According to r2SCAN on HSE06 geometries, La on Hf's site next to N on O's site in monoclinic HfO2 (P21/c) (charge -1, spin 1/2, on the O site with 4 Hf at a mean 2.20 Å, about C1 symmetry, nucleus: O with 3 Hf at 2.05 to 2.15 Å, 2.79 Å from the atom with the most spin) (remark: this charge is never the stable one; in a test radical the isotropic part was over 25% off the all-electron value) has a ¹⁷O Fermi contact term of -10.3 MHz and a ¹⁷O anisotropic HFCC A$_{aniso}$ (A∥ = A$_{iso}$ + 2A_aniso) of -6.17 MHz.
According to PBEsol on HSE06 geometries, a C–Ca defect pair (C$_{\mathrm{O}}$–Ca$_{\mathrm{Zr}}$) in monoclinic zirconia (#14) (charge -1, spin 1/2, on the O site with 3 Zr at a mean 2.09 Å, about C1 symmetry, nucleus: O with 3 Zr at 2.06 to 2.10 Å, 2.77 Å from the atom with the most spin) has a ¹⁷O Fermi contact term of -10.9 MHz, a ¹⁷O anisotropic HFCC A$_{aniso}$ (A∥ = A$_{iso}$ + 2A_aniso) of -4.77 MHz, a ¹⁷O quadrupole coupling constant of -0.64 MHz and a spin-up minus spin-down electron count in the atom's Voronoi cell of 0.033 electrons.